crystal  symmetry  case  method  V/N [A^3/atom]
PbCaF4  #166  -1% biaxial strain parallel to (0001)  WC  14.9